Relaxed structures from a DFT study of an adlayer of AlF on Rh(100)

They can include metastable forms and reference structures, such as a clean host or a free molecule. Learned potentials proposed many of the starting structures, and made any amorphous part.

A slab (Al10F10Rh80), relaxed in rev-vdW-DF2 with the first 48 atoms held:
100
Lattice="10.7803 0 0 0 10.7803 0 0 0 25" pbc="T T F"
Rh 0 0 6
Rh 2.695 0 6
Rh 5.39 0 6
Rh 8.085 0 6
Rh 0 2.695 6
Rh 2.695 2.695 6
Rh 5.39 2.695 6
Rh 8.085 2.695 6
Rh 0 5.39 6
Rh 2.695 5.39 6
Rh 5.39 5.39 6
Rh 8.085 5.39 6
Rh 0 8.085 6
Rh 2.695 8.085 6
Rh 5.39 8.085 6
Rh 8.085 8.085 6
Rh 1.347 1.347 7.906
Rh 4.043 1.347 7.906
Rh 6.738 1.347 7.906
Rh 9.433 1.347 7.906
Rh 1.347 4.043 7.906
Rh 4.043 4.043 7.906
Rh 6.738 4.043 7.906
Rh 9.433 4.043 7.906
Rh 1.347 6.738 7.906
Rh 4.043 6.738 7.906
Rh 6.738 6.738 7.906
Rh 9.433 6.738 7.906
Rh 1.347 9.433 7.906
Rh 4.043 9.433 7.906
Rh 6.738 9.433 7.906
Rh 9.433 9.433 7.906
Rh 0 0 9.811
Rh 2.695 0 9.811
Rh 5.39 0 9.811
Rh 8.085 0 9.811
Rh 0 2.695 9.811
Rh 2.695 2.695 9.811
Rh 5.39 2.695 9.811
Rh 8.085 2.695 9.811
Rh 0 5.39 9.811
Rh 2.695 5.39 9.811
Rh 5.39 5.39 9.811
Rh 8.085 5.39 9.811
Rh 0 8.085 9.811
Rh 2.695 8.085 9.811
Rh 5.39 8.085 9.811
Rh 8.085 8.085 9.811
Rh 1.347 1.355 11.684
Rh 6.738 4.024 11.738
Rh 1.347 4.052 11.694
Rh 4.042 4.051 11.736
Rh 9.434 4.051 11.736
Rh 1.347 6.728 11.694
Rh 4.042 6.73 11.737
Rh 9.434 6.73 11.737
Rh 6.738 6.757 11.738
Rh 1.347 9.425 11.684
Rh 4.058 1.345 11.754
Rh 6.738 1.327 11.765
Rh 9.418 1.345 11.754
Rh 4.058 9.436 11.755
Rh 9.418 9.436 11.755
Rh 6.738 9.453 11.766
Rh 0.043 0 13.541
Rh 2.653 0 13.541
Rh 0.033 2.701 13.559
Rh 2.662 2.701 13.559
Rh 0.02 5.39 13.595
Rh 2.675 5.39 13.595
Rh 5.397 5.39 13.589
Rh 8.078 5.39 13.589
Rh 0.033 8.08 13.559
Rh 2.662 8.08 13.559
Rh 5.366 2.721 13.656
Rh 8.109 2.721 13.656
Rh 5.366 8.06 13.657
Rh 8.11 8.06 13.657
Rh 5.354 0.001 13.838
Rh 8.122 0.001 13.838
Al 6.738 1.514 15.315
Al 3.997 4.041 15.313
Al 9.478 4.041 15.313
Al 3.995 6.74 15.313
Al 9.48 6.74 15.313
Al 6.738 9.268 15.313
Al 3.777 1.346 15.351
Al 9.698 1.346 15.351
Al 3.777 9.435 15.351
Al 9.698 9.435 15.351
F 3.554 0 16.606
F 9.921 0.001 16.606
F 3.768 2.713 16.586
F 9.708 2.713 16.586
F 4.07 5.391 16.574
F 9.405 5.391 16.574
F 3.765 8.068 16.586
F 9.709 8.068 16.586
F 6.738 1.671 16.982
F 6.737 9.113 16.981

A slab (Al10F10Rh80), relaxed in rev-vdW-DF2 with the first 48 atoms held:
100
Lattice="10.7803 0 0 0 10.7803 0 0 0 25" pbc="T T F"
Rh 0 0 6
Rh 2.695 0 6
Rh 5.39 0 6
Rh 8.085 0 6
Rh 0 2.695 6
Rh 2.695 2.695 6
Rh 5.39 2.695 6
Rh 8.085 2.695 6
Rh 0 5.39 6
Rh 2.695 5.39 6
Rh 5.39 5.39 6
Rh 8.085 5.39 6
Rh 0 8.085 6
Rh 2.695 8.085 6
Rh 5.39 8.085 6
Rh 8.085 8.085 6
Rh 1.347 1.347 7.906
Rh 4.043 1.347 7.906
Rh 6.738 1.347 7.906
Rh 9.433 1.347 7.906
Rh 1.347 4.043 7.906
Rh 4.043 4.043 7.906
Rh 6.738 4.043 7.906
Rh 9.433 4.043 7.906
Rh 1.347 6.738 7.906
Rh 4.043 6.738 7.906
Rh 6.738 6.738 7.906
Rh 9.433 6.738 7.906
Rh 1.347 9.433 7.906
Rh 4.043 9.433 7.906
Rh 6.738 9.433 7.906
Rh 9.433 9.433 7.906
Rh 0 0 9.811
Rh 2.695 0 9.811
Rh 5.39 0 9.811
Rh 8.085 0 9.811
Rh 0 2.695 9.811
Rh 2.695 2.695 9.811
Rh 5.39 2.695 9.811
Rh 8.085 2.695 9.811
Rh 0 5.39 9.811
Rh 2.695 5.39 9.811
Rh 5.39 5.39 9.811
Rh 8.085 5.39 9.811
Rh 0 8.085 9.811
Rh 2.695 8.085 9.811
Rh 5.39 8.085 9.811
Rh 8.085 8.085 9.811
Rh 4.043 1.347 11.749
Rh 9.433 1.347 11.749
Rh 1.348 4.042 11.731
Rh 6.737 4.041 11.732
Rh 1.348 6.737 11.679
Rh 4.043 6.738 11.692
Rh 6.738 6.738 11.679
Rh 9.433 6.737 11.691
Rh 1.347 9.434 11.732
Rh 6.738 9.434 11.731
Rh 1.348 1.347 11.758
Rh 6.738 1.347 11.758
Rh 4.043 4.03 11.76
Rh 9.433 4.03 11.76
Rh 4.043 9.445 11.76
Rh 9.432 9.445 11.76
Rh 0.008 5.425 13.56
Rh 2.688 5.424 13.56
Rh 5.398 5.425 13.56
Rh 8.078 5.426 13.559
Rh 0.007 8.05 13.56
Rh 2.688 8.051 13.56
Rh 5.398 8.051 13.56
Rh 8.077 8.05 13.56
Rh 0.011 2.714 13.677
Rh 2.684 2.714 13.677
Rh 5.401 2.715 13.677
Rh 8.074 2.714 13.677
Rh 0.011 10.761 13.677
Rh 2.684 10.761 13.676
Rh 5.401 10.762 13.676
Rh 8.075 10.761 13.677
Al 4.043 1.348 15.269
Al 9.432 1.348 15.269
Al 1.348 4.13 15.332
Al 6.738 4.133 15.332
Al 4.043 4.266 15.323
Al 9.434 4.266 15.322
Al 4.043 9.21 15.323
Al 9.433 9.209 15.323
Al 1.347 9.345 15.332
Al 6.738 9.344 15.332
F 0.004 4.313 16.586
F 2.692 4.313 16.587
F 5.393 4.31 16.587
F 8.083 4.31 16.587
F 0.003 9.166 16.587
F 2.692 9.165 16.587
F 5.393 9.163 16.587
F 8.082 9.164 16.587
F 4.043 1.346 16.945
F 9.432 1.348 16.945

A slab (Al10F10Rh80), relaxed in rev-vdW-DF2 with the first 48 atoms held:
100
Lattice="10.7803 0 0 0 10.7803 0 0 0 25" pbc="T T F"
Rh 0 0 6
Rh 2.695 0 6
Rh 5.39 0 6
Rh 8.085 0 6
Rh 0 2.695 6
Rh 2.695 2.695 6
Rh 5.39 2.695 6
Rh 8.085 2.695 6
Rh 0 5.39 6
Rh 2.695 5.39 6
Rh 5.39 5.39 6
Rh 8.085 5.39 6
Rh 0 8.085 6
Rh 2.695 8.085 6
Rh 5.39 8.085 6
Rh 8.085 8.085 6
Rh 1.347 1.347 7.906
Rh 4.043 1.347 7.906
Rh 6.738 1.347 7.906
Rh 9.433 1.347 7.906
Rh 1.347 4.043 7.906
Rh 4.043 4.043 7.906
Rh 6.738 4.043 7.906
Rh 9.433 4.043 7.906
Rh 1.347 6.738 7.906
Rh 4.043 6.738 7.906
Rh 6.738 6.738 7.906
Rh 9.433 6.738 7.906
Rh 1.347 9.433 7.906
Rh 4.043 9.433 7.906
Rh 6.738 9.433 7.906
Rh 9.433 9.433 7.906
Rh 0 0 9.811
Rh 2.695 0 9.811
Rh 5.39 0 9.811
Rh 8.085 0 9.811
Rh 0 2.695 9.811
Rh 2.695 2.695 9.811
Rh 5.39 2.695 9.811
Rh 8.085 2.695 9.811
Rh 0 5.39 9.811
Rh 2.695 5.39 9.811
Rh 5.39 5.39 9.811
Rh 8.085 5.39 9.811
Rh 0 8.085 9.811
Rh 2.695 8.085 9.811
Rh 5.39 8.085 9.811
Rh 8.085 8.085 9.811
Rh 1.345 1.329 11.675
Rh 4.059 1.344 11.749
Rh 9.427 1.354 11.716
Rh 1.333 4.039 11.685
Rh 4.06 4.041 11.745
Rh 9.432 4.052 11.743
Rh 1.333 6.742 11.684
Rh 4.06 6.739 11.745
Rh 9.432 6.728 11.742
Rh 4.059 9.437 11.749
Rh 9.427 9.427 11.716
Rh 1.345 9.451 11.675
Rh 6.723 1.347 11.758
Rh 6.738 4.048 11.777
Rh 6.738 6.732 11.777
Rh 6.723 9.433 11.759
Rh 0.001 0 13.525
Rh 0.035 2.656 13.508
Rh 2.652 2.69 13.537
Rh 2.659 5.39 13.526
Rh 0.035 8.124 13.508
Rh 2.652 8.09 13.537
Rh 2.646 0 13.55
Rh 8.115 0 13.566
Rh 0.046 5.39 13.6
Rh 8.116 2.68 13.654
Rh 8.116 8.1 13.654
Rh 5.385 0 13.819
Rh 5.362 2.697 13.759
Rh 5.349 5.39 13.764
Rh 8.128 5.39 13.789
Rh 5.363 8.083 13.759
Al 3.789 1.343 15.34
Al 9.688 3.893 15.259
Al 3.736 4.04 15.33
Al 3.736 6.741 15.33
Al 9.688 6.888 15.258
Al 3.789 9.437 15.34
Al 6.926 1.345 15.378
Al 6.768 4.04 15.415
Al 6.768 6.74 15.415
Al 6.925 9.434 15.378
F 3.673 0 16.618
F 7.101 -0.001 16.636
F 3.673 2.696 16.603
F 3.618 5.39 16.594
F 3.673 8.085 16.604
F 6.796 2.671 16.665
F 6.686 5.39 16.692
F 6.796 8.108 16.664
F 9.627 3.764 16.922
F 9.63 7.018 16.921

A slab (Al12F12Rh80), relaxed in rev-vdW-DF2 with the first 48 atoms held:
104
Lattice="10.7803 0 0 0 10.7803 0 0 0 25" pbc="T T F"
Rh 0 0 6
Rh 2.695 0 6
Rh 5.39 0 6
Rh 8.085 0 6
Rh 0 2.695 6
Rh 2.695 2.695 6
Rh 5.39 2.695 6
Rh 8.085 2.695 6
Rh 0 5.39 6
Rh 2.695 5.39 6
Rh 5.39 5.39 6
Rh 8.085 5.39 6
Rh 0 8.085 6
Rh 2.695 8.085 6
Rh 5.39 8.085 6
Rh 8.085 8.085 6
Rh 1.347 1.347 7.906
Rh 4.043 1.347 7.906
Rh 6.738 1.347 7.906
Rh 9.433 1.347 7.906
Rh 1.347 4.043 7.906
Rh 4.043 4.043 7.906
Rh 6.738 4.043 7.906
Rh 9.433 4.043 7.906
Rh 1.347 6.738 7.906
Rh 4.043 6.738 7.906
Rh 6.738 6.738 7.906
Rh 9.433 6.738 7.906
Rh 1.347 9.433 7.906
Rh 4.043 9.433 7.906
Rh 6.738 9.433 7.906
Rh 9.433 9.433 7.906
Rh 0 0 9.811
Rh 2.695 0 9.811
Rh 5.39 0 9.811
Rh 8.085 0 9.811
Rh 0 2.695 9.811
Rh 2.695 2.695 9.811
Rh 5.39 2.695 9.811
Rh 8.085 2.695 9.811
Rh 0 5.39 9.811
Rh 2.695 5.39 9.811
Rh 5.39 5.39 9.811
Rh 8.085 5.39 9.811
Rh 0 8.085 9.811
Rh 2.695 8.085 9.811
Rh 5.39 8.085 9.811
Rh 8.085 8.085 9.811
Rh 1.348 1.329 11.741
Rh 4.043 1.329 11.741
Rh 6.738 1.329 11.741
Rh 9.433 1.329 11.741
Rh 1.347 4.043 11.66
Rh 4.043 4.043 11.66
Rh 6.738 4.043 11.66
Rh 9.433 4.043 11.66
Rh 1.348 6.757 11.741
Rh 4.043 6.757 11.741
Rh 6.738 6.757 11.741
Rh 9.433 6.757 11.741
Rh 1.348 9.433 11.781
Rh 4.043 9.433 11.781
Rh 6.738 9.433 11.781
Rh 9.433 9.433 11.781
Rh 0 2.741 13.523
Rh 2.695 2.741 13.522
Rh 5.39 2.741 13.523
Rh 8.085 2.741 13.522
Rh 0 5.345 13.522
Rh 2.695 5.344 13.522
Rh 5.39 5.345 13.522
Rh 8.085 5.344 13.523
Rh 0 0.045 13.77
Rh 2.695 0.045 13.772
Rh 5.39 0.045 13.771
Rh 8.085 0.045 13.772
Rh 0 8.04 13.773
Rh 2.695 8.04 13.771
Rh 5.39 8.04 13.772
Rh 8.085 8.04 13.77
Al 1.348 1.663 15.322
Al 4.043 1.663 15.322
Al 6.738 1.663 15.322
Al 9.433 1.663 15.322
Al 1.347 6.422 15.322
Al 4.043 6.422 15.322
Al 6.737 6.422 15.322
Al 9.433 6.422 15.322
Al 1.348 9.433 15.405
Al 4.043 9.433 15.405
Al 6.738 9.433 15.405
Al 9.433 9.433 15.405
F 0 1.783 16.601
F 2.696 1.785 16.6
F 5.39 1.784 16.601
F 8.085 1.784 16.601
F 0 6.299 16.601
F 2.695 6.3 16.6
F 5.39 6.3 16.6
F 8.085 6.302 16.601
F 0 9.435 16.705
F 2.695 9.432 16.705
F 5.39 9.434 16.705
F 8.085 9.431 16.704

A slab (Al12F12Rh80), relaxed in rev-vdW-DF2 with the first 48 atoms held:
104
Lattice="10.7803 0 0 0 10.7803 0 0 0 25" pbc="T T F"
Rh 0 0 6
Rh 2.695 0 6
Rh 5.39 0 6
Rh 8.085 0 6
Rh 0 2.695 6
Rh 2.695 2.695 6
Rh 5.39 2.695 6
Rh 8.085 2.695 6
Rh 0 5.39 6
Rh 2.695 5.39 6
Rh 5.39 5.39 6
Rh 8.085 5.39 6
Rh 0 8.085 6
Rh 2.695 8.085 6
Rh 5.39 8.085 6
Rh 8.085 8.085 6
Rh 1.347 1.347 7.906
Rh 4.043 1.347 7.906
Rh 6.738 1.347 7.906
Rh 9.433 1.347 7.906
Rh 1.347 4.043 7.906
Rh 4.043 4.043 7.906
Rh 6.738 4.043 7.906
Rh 9.433 4.043 7.906
Rh 1.347 6.738 7.906
Rh 4.043 6.738 7.906
Rh 6.738 6.738 7.906
Rh 9.433 6.738 7.906
Rh 1.347 9.433 7.906
Rh 4.043 9.433 7.906
Rh 6.738 9.433 7.906
Rh 9.433 9.433 7.906
Rh 0 0 9.811
Rh 2.695 0 9.811
Rh 5.39 0 9.811
Rh 8.085 0 9.811
Rh 0 2.695 9.811
Rh 2.695 2.695 9.811
Rh 5.39 2.695 9.811
Rh 8.085 2.695 9.811
Rh 0 5.39 9.811
Rh 2.695 5.39 9.811
Rh 5.39 5.39 9.811
Rh 8.085 5.39 9.811
Rh 0 8.085 9.811
Rh 2.695 8.085 9.811
Rh 5.39 8.085 9.811
Rh 8.085 8.085 9.811
Rh 1.347 1.338 11.714
Rh 4.043 1.328 11.687
Rh 6.738 1.338 11.714
Rh 9.433 1.328 11.687
Rh 1.348 4.062 11.687
Rh 4.043 4.052 11.714
Rh 6.738 4.062 11.687
Rh 9.433 4.052 11.714
Rh 1.347 6.743 11.765
Rh 4.043 6.75 11.757
Rh 6.738 6.743 11.765
Rh 9.433 6.75 11.757
Rh 1.348 9.42 11.757
Rh 4.043 9.427 11.765
Rh 6.737 9.421 11.757
Rh 9.433 9.427 11.765
Rh 0 2.695 13.514
Rh 2.695 2.695 13.514
Rh 5.39 2.695 13.514
Rh 8.085 2.695 13.514
Rh 2.7 0.036 13.637
Rh 5.386 0.036 13.637
Rh 8.089 0.036 13.638
Rh 10.776 0.035 13.637
Rh 0.004 5.354 13.637
Rh 2.691 5.354 13.637
Rh 5.394 5.354 13.637
Rh 8.081 5.355 13.638
Rh 0 8.085 13.756
Rh 2.695 8.085 13.754
Rh 5.39 8.085 13.756
Rh 8.085 8.085 13.754
Al 4.043 1.621 15.236
Al 9.433 1.621 15.236
Al 1.348 3.768 15.236
Al 6.738 3.769 15.236
Al 4.043 6.516 15.383
Al 9.432 6.515 15.383
Al 1.348 6.645 15.391
Al 6.738 6.646 15.391
Al 4.043 9.525 15.391
Al 9.433 9.525 15.391
Al 1.347 9.654 15.383
Al 6.738 9.655 15.384
F 2.704 6.596 16.651
F 5.382 6.594 16.651
F 8.094 6.596 16.651
F 10.772 6.593 16.651
F 0.008 9.575 16.651
F 2.686 9.575 16.651
F 5.399 9.576 16.651
F 8.076 9.575 16.651
F 4.042 1.463 16.895
F 9.433 1.46 16.894
F 1.349 3.928 16.895
F 6.739 3.927 16.895

A slab (Al12F12Rh80), relaxed in rev-vdW-DF2 with the first 48 atoms held:
104
Lattice="10.7803 0 0 0 10.7803 0 0 0 25" pbc="T T F"
Rh 0 0 6
Rh 2.695 0 6
Rh 5.39 0 6
Rh 8.085 0 6
Rh 0 2.695 6
Rh 2.695 2.695 6
Rh 5.39 2.695 6
Rh 8.085 2.695 6
Rh 0 5.39 6
Rh 2.695 5.39 6
Rh 5.39 5.39 6
Rh 8.085 5.39 6
Rh 0 8.085 6
Rh 2.695 8.085 6
Rh 5.39 8.085 6
Rh 8.085 8.085 6
Rh 1.347 1.347 7.906
Rh 4.043 1.347 7.906
Rh 6.738 1.347 7.906
Rh 9.433 1.347 7.906
Rh 1.347 4.043 7.906
Rh 4.043 4.043 7.906
Rh 6.738 4.043 7.906
Rh 9.433 4.043 7.906
Rh 1.347 6.738 7.906
Rh 4.043 6.738 7.906
Rh 6.738 6.738 7.906
Rh 9.433 6.738 7.906
Rh 1.347 9.433 7.906
Rh 4.043 9.433 7.906
Rh 6.738 9.433 7.906
Rh 9.433 9.433 7.906
Rh 0 0 9.811
Rh 2.695 0 9.811
Rh 5.39 0 9.811
Rh 8.085 0 9.811
Rh 0 2.695 9.811
Rh 2.695 2.695 9.811
Rh 5.39 2.695 9.811
Rh 8.085 2.695 9.811
Rh 0 5.39 9.811
Rh 2.695 5.39 9.811
Rh 5.39 5.39 9.811
Rh 8.085 5.39 9.811
Rh 0 8.085 9.811
Rh 2.695 8.085 9.811
Rh 5.39 8.085 9.811
Rh 8.085 8.085 9.811
Rh 1.347 1.347 11.681
Rh 4.056 4.03 11.733
Rh 6.738 4.01 11.75
Rh 9.419 4.03 11.733
Rh 1.348 4.063 11.703
Rh 1.348 6.738 11.703
Rh 4.025 6.738 11.716
Rh 6.738 6.738 11.729
Rh 9.45 6.738 11.716
Rh 1.347 9.412 11.703
Rh 4.056 9.445 11.733
Rh 9.419 9.445 11.733
Rh 6.738 9.465 11.75
Rh 4.063 1.347 11.753
Rh 6.738 1.348 11.783
Rh 9.412 1.347 11.753
Rh 0.038 0.005 13.539
Rh 2.657 0.005 13.539
Rh 0.038 2.69 13.539
Rh 2.657 2.69 13.539
Rh 0.002 5.383 13.62
Rh 2.693 5.383 13.62
Rh 5.379 5.408 13.594
Rh 8.097 5.407 13.594
Rh 0.002 8.092 13.62
Rh 2.693 8.092 13.62
Rh 5.379 8.068 13.594
Rh 8.097 8.068 13.594
Rh 5.34 2.716 13.812
Rh 8.136 2.716 13.813
Rh 5.34 10.76 13.812
Rh 8.135 10.759 13.813
Al 1.348 6.738 15.215
Al 6.737 1.348 15.347
Al 6.738 4.24 15.273
Al 6.738 9.235 15.273
Al 3.754 1.347 15.374
Al 9.722 1.347 15.374
Al 3.799 4.044 15.375
Al 9.676 4.044 15.375
Al 4.216 6.738 15.36
Al 9.259 6.738 15.36
Al 3.799 9.431 15.374
Al 9.676 9.431 15.374
F 3.557 2.702 16.616
F 9.919 2.702 16.616
F 4.031 5.388 16.606
F 9.445 5.388 16.606
F 4.031 8.088 16.606
F 9.444 8.088 16.606
F 3.558 10.773 16.616
F 9.919 10.773 16.616
F 6.738 4.453 16.93
F 1.347 6.737 16.889
F 6.737 9.023 16.93
F 6.733 1.348 17.02

A slab (Al12F12Rh80), relaxed in rev-vdW-DF2 with the first 48 atoms held:
104
Lattice="10.7803 0 0 0 10.7803 0 0 0 25" pbc="T T F"
Rh 0 0 6
Rh 2.695 0 6
Rh 5.39 0 6
Rh 8.085 0 6
Rh 0 2.695 6
Rh 2.695 2.695 6
Rh 5.39 2.695 6
Rh 8.085 2.695 6
Rh 0 5.39 6
Rh 2.695 5.39 6
Rh 5.39 5.39 6
Rh 8.085 5.39 6
Rh 0 8.085 6
Rh 2.695 8.085 6
Rh 5.39 8.085 6
Rh 8.085 8.085 6
Rh 1.347 1.347 7.906
Rh 4.043 1.347 7.906
Rh 6.738 1.347 7.906
Rh 9.433 1.347 7.906
Rh 1.347 4.043 7.906
Rh 4.043 4.043 7.906
Rh 6.738 4.043 7.906
Rh 9.433 4.043 7.906
Rh 1.347 6.738 7.906
Rh 4.043 6.738 7.906
Rh 6.738 6.738 7.906
Rh 9.433 6.738 7.906
Rh 1.347 9.433 7.906
Rh 4.043 9.433 7.906
Rh 6.738 9.433 7.906
Rh 9.433 9.433 7.906
Rh 0 0 9.811
Rh 2.695 0 9.811
Rh 5.39 0 9.811
Rh 8.085 0 9.811
Rh 0 2.695 9.811
Rh 2.695 2.695 9.811
Rh 5.39 2.695 9.811
Rh 8.085 2.695 9.811
Rh 0 5.39 9.811
Rh 2.695 5.39 9.811
Rh 5.39 5.39 9.811
Rh 8.085 5.39 9.811
Rh 0 8.085 9.811
Rh 2.695 8.085 9.811
Rh 5.39 8.085 9.811
Rh 8.085 8.085 9.811
Rh 1.346 1.347 11.683
Rh 4.058 1.348 11.74
Rh 4.048 4.034 11.726
Rh 6.741 4.013 11.746
Rh 9.418 4.027 11.736
Rh 1.353 4.056 11.712
Rh 1.344 6.738 11.701
Rh 4.024 6.738 11.714
Rh 6.739 6.738 11.728
Rh 9.45 6.738 11.717
Rh 1.353 9.419 11.712
Rh 4.048 9.441 11.726
Rh 9.418 9.448 11.736
Rh 6.741 9.462 11.746
Rh 6.741 1.347 11.781
Rh 9.414 1.347 11.756
Rh 0.045 0.005 13.544
Rh 0.045 2.69 13.544
Rh 2.672 0.027 13.552
Rh 2.672 2.668 13.552
Rh 0 5.382 13.624
Rh 2.687 5.383 13.618
Rh 5.376 5.406 13.594
Rh 8.094 5.41 13.598
Rh 0 8.093 13.624
Rh 2.687 8.092 13.617
Rh 5.376 8.069 13.594
Rh 8.094 8.065 13.598
Rh 5.325 2.723 13.754
Rh 8.145 2.721 13.843
Rh 5.325 10.753 13.754
Rh 8.145 10.754 13.844
Al 1.347 6.738 15.215
Al 6.724 1.347 15.266
Al 6.73 4.233 15.257
Al 4.215 6.737 15.349
Al 6.73 9.242 15.257
Al 9.75 1.347 15.377
Al 9.683 4.046 15.382
Al 3.771 4.056 15.36
Al 9.266 6.738 15.354
Al 3.772 9.419 15.36
Al 9.683 9.429 15.382
Al 4.019 1.348 15.562
F 9.925 2.702 16.632
F 3.465 2.756 16.616
F 4.047 5.393 16.601
F 9.424 5.389 16.613
F 4.046 8.082 16.601
F 9.423 8.086 16.613
F 3.465 10.72 16.616
F 9.926 10.773 16.632
F 5.679 1.347 16.696
F 6.728 4.254 16.933
F 1.341 6.738 16.89
F 6.724 9.22 16.934

A slab (Al13F13Rh80), relaxed in rev-vdW-DF2 with the first 48 atoms held:
106
Lattice="10.7803 0 0 0 10.7803 0 0 0 25" pbc="T T F"
Rh 0 0 6
Rh 2.695 0 6
Rh 5.39 0 6
Rh 8.085 0 6
Rh 0 2.695 6
Rh 2.695 2.695 6
Rh 5.39 2.695 6
Rh 8.085 2.695 6
Rh 0 5.39 6
Rh 2.695 5.39 6
Rh 5.39 5.39 6
Rh 8.085 5.39 6
Rh 0 8.085 6
Rh 2.695 8.085 6
Rh 5.39 8.085 6
Rh 8.085 8.085 6
Rh 1.347 1.347 7.906
Rh 4.043 1.347 7.906
Rh 6.738 1.347 7.906
Rh 9.433 1.347 7.906
Rh 1.347 4.043 7.906
Rh 4.043 4.043 7.906
Rh 6.738 4.043 7.906
Rh 9.433 4.043 7.906
Rh 1.347 6.738 7.906
Rh 4.043 6.738 7.906
Rh 6.738 6.738 7.906
Rh 9.433 6.738 7.906
Rh 1.347 9.433 7.906
Rh 4.043 9.433 7.906
Rh 6.738 9.433 7.906
Rh 9.433 9.433 7.906
Rh 0 0 9.811
Rh 2.695 0 9.811
Rh 5.39 0 9.811
Rh 8.085 0 9.811
Rh 0 2.695 9.811
Rh 2.695 2.695 9.811
Rh 5.39 2.695 9.811
Rh 8.085 2.695 9.811
Rh 0 5.39 9.811
Rh 2.695 5.39 9.811
Rh 5.39 5.39 9.811
Rh 8.085 5.39 9.811
Rh 0 8.085 9.811
Rh 2.695 8.085 9.811
Rh 5.39 8.085 9.811
Rh 8.085 8.085 9.811
Rh 1.348 1.329 11.74
Rh 4.033 1.328 11.725
Rh 6.738 1.339 11.735
Rh 9.443 1.328 11.725
Rh 1.347 4.043 11.664
Rh 4.061 4.043 11.68
Rh 6.738 4.043 11.687
Rh 9.415 4.043 11.679
Rh 6.737 6.746 11.735
Rh 1.347 6.756 11.74
Rh 4.032 6.757 11.725
Rh 9.443 6.757 11.725
Rh 1.347 9.433 11.78
Rh 4.027 9.433 11.762
Rh 6.738 9.433 11.757
Rh 9.449 9.433 11.762
Rh 0.004 2.739 13.519
Rh 2.692 2.738 13.519
Rh 0.003 5.348 13.519
Rh 2.691 5.347 13.519
Rh 5.375 2.708 13.59
Rh 8.101 2.707 13.591
Rh 5.374 5.378 13.591
Rh 8.1 5.378 13.59
Rh 5.381 0.015 13.709
Rh 8.094 0.015 13.709
Rh 5.381 8.07 13.709
Rh 8.094 8.07 13.709
Rh 2.696 0.05 13.781
Rh -0.001 0.05 13.781
Rh -0.001 8.036 13.781
Rh 2.696 8.035 13.781
Al 6.738 4.042 15.155
Al 6.738 1.403 15.34
Al 4.036 1.632 15.344
Al 9.441 1.632 15.345
Al 1.348 1.675 15.327
Al 1.347 6.41 15.327
Al 4.035 6.454 15.345
Al 9.44 6.453 15.344
Al 6.737 6.682 15.341
Al 6.738 9.432 15.349
Al 1.348 9.433 15.412
Al 4.033 9.433 15.392
Al 9.443 9.432 15.392
F 5.371 1.49 16.617
F 8.105 1.488 16.617
F 0.006 1.816 16.606
F 2.691 1.816 16.606
F 0.004 6.269 16.606
F 2.689 6.269 16.606
F 5.37 6.598 16.617
F 8.105 6.595 16.616
F 2.697 9.432 16.707
F 5.396 9.435 16.659
F 8.08 9.431 16.659
F 10.778 9.434 16.707
F 6.738 4.048 16.836

A slab (Al13F13Rh80), relaxed in rev-vdW-DF2 with the first 48 atoms held:
106
Lattice="10.7803 0 0 0 10.7803 0 0 0 25" pbc="T T F"
Rh 0 0 6
Rh 2.695 0 6
Rh 5.39 0 6
Rh 8.085 0 6
Rh 0 2.695 6
Rh 2.695 2.695 6
Rh 5.39 2.695 6
Rh 8.085 2.695 6
Rh 0 5.39 6
Rh 2.695 5.39 6
Rh 5.39 5.39 6
Rh 8.085 5.39 6
Rh 0 8.085 6
Rh 2.695 8.085 6
Rh 5.39 8.085 6
Rh 8.085 8.085 6
Rh 1.347 1.347 7.906
Rh 4.043 1.347 7.906
Rh 6.738 1.347 7.906
Rh 9.433 1.347 7.906
Rh 1.347 4.043 7.906
Rh 4.043 4.043 7.906
Rh 6.738 4.043 7.906
Rh 9.433 4.043 7.906
Rh 1.347 6.738 7.906
Rh 4.043 6.738 7.906
Rh 6.738 6.738 7.906
Rh 9.433 6.738 7.906
Rh 1.347 9.433 7.906
Rh 4.043 9.433 7.906
Rh 6.738 9.433 7.906
Rh 9.433 9.433 7.906
Rh 0 0 9.811
Rh 2.695 0 9.811
Rh 5.39 0 9.811
Rh 8.085 0 9.811
Rh 0 2.695 9.811
Rh 2.695 2.695 9.811
Rh 5.39 2.695 9.811
Rh 8.085 2.695 9.811
Rh 0 5.39 9.811
Rh 2.695 5.39 9.811
Rh 5.39 5.39 9.811
Rh 8.085 5.39 9.811
Rh 0 8.085 9.811
Rh 2.695 8.085 9.811
Rh 5.39 8.085 9.811
Rh 8.085 8.085 9.811
Rh 4.064 1.339 11.731
Rh 9.411 1.339 11.731
Rh 1.347 1.367 11.699
Rh 4.042 4.04 11.738
Rh 6.738 4.02 11.736
Rh 9.434 4.04 11.738
Rh 1.347 4.061 11.731
Rh 1.348 6.719 11.724
Rh 4.023 6.736 11.708
Rh 6.738 6.743 11.719
Rh 9.453 6.736 11.708
Rh 1.347 9.414 11.702
Rh 4.057 9.446 11.723
Rh 9.418 9.446 11.723
Rh 6.738 9.46 11.745
Rh 6.738 1.337 11.764
Rh 0.034 0.002 13.528
Rh 2.661 0.002 13.529
Rh 2.697 2.67 13.6
Rh 10.778 2.67 13.601
Rh 5.382 5.414 13.586
Rh 8.094 5.413 13.586
Rh 2.702 8.106 13.597
Rh 5.378 8.066 13.586
Rh 8.098 8.066 13.586
Rh 10.773 8.106 13.597
Rh 5.368 2.699 13.738
Rh 8.107 2.699 13.738
Rh 2.715 5.406 13.752
Rh 10.76 5.406 13.751
Rh 5.334 10.754 13.812
Rh 8.141 10.754 13.814
Al 1.348 3.913 15.211
Al 6.738 4.224 15.203
Al 6.737 1.332 15.32
Al 1.347 6.901 15.25
Al 6.738 9.229 15.268
Al 3.796 1.341 15.392
Al 9.68 1.34 15.391
Al 4.044 4.044 15.422
Al 9.433 4.044 15.424
Al 4.24 6.75 15.382
Al 9.235 6.75 15.382
Al 3.791 9.434 15.373
Al 9.684 9.434 15.372
F 3.918 2.672 16.649
F 9.554 2.67 16.649
F 4.183 5.419 16.645
F 9.293 5.419 16.645
F 4.041 8.106 16.608
F 9.433 8.105 16.608
F 3.523 10.769 16.612
F 9.954 10.768 16.612
F 1.341 3.862 16.887
F 6.738 4.299 16.875
F 1.347 7.047 16.914
F 6.737 8.993 16.921
F 6.732 1.306 16.989
